Calculated properties

Formula, Symmetry, Functional, C11 [GPa], C12 [GPa], C13 [GPa], C22 [GPa], C23 [GPa], C33 [GPa]
TmZn2, Imma, r²SCAN, 166, 38.2, 49.9, 137, 49.9, 136
Ba2MnInS5, Cmc21, r²SCAN+rVV10, 88.4, 44.4, 36.5, 54.5, 37.7, 50.0